DFT results

Hf₈Sn in I4/mmm by r²SCAN -> energy of formation -0.11 eV/atom
(100) Cd₃Hg₂S₄Se surface in I4̄m2, 8.3 Å thick film by LDA -> calculated band gap 0.92 eV
(100) Sr₂In₃Bi₂ surface in C2/m, 16.8 Å thick film by HSE06 -> work function 3.49 eV
CdC2O4 in P21/c, P substituting for C, 1 in 8 by PBEsol -> net spin moment of the cell 1 μB, largest spin moment on one atom 0.151 μB
(100) LaPdAgSn₂ surface in P4/nmm, 4.6 Å thick film by rMS-RPBEl -> density of states within about 0.2 eV of the Fermi level 0.716 states/eV per atom
spinel GeCu₂O₄, O-site Cl, 1 of 16 replaced by r²SCAN (remark: doubtful) -> net spin moment of the cell 0.019 μB, largest spin moment on one atom 0.641 μB
BaGa₂Al₄, (110) thin film, ca. 9 Å thick, in the ordered crystal's own setting, outermost Ga sites occupied by In by HSE06 (remark: doubtful) -> density of states within about 0.2 eV of the Fermi level 0.262 states/eV per atom
Ru₂Co₃NiAl₆ in Pmmm, neutral Ni-on-Al antisite defect (next to 6 Al, 4 Co, 2 Ni and 2 Ru), supercell of 24 atoms by PBEsol+DMFT -> largest lasting moment of a d shell in the paramagnet 0.266 μB, largest instantaneous moment of a d shell 1.379 μB